Calculated properties

## ordered PbS0.5Se0.5 [Imma, No. 74]
LDA results
remark: doubtful: it includes the strain energy of another functional's geometry
ΔE relative to the R-3m configuration: 4.820 meV per atom

## PtCu [C2]
GGA-PBE results
remark: doubtful: it includes the strain energy of another functional's geometry
ΔE relative to the R-3m configuration: 57.16 meV per atom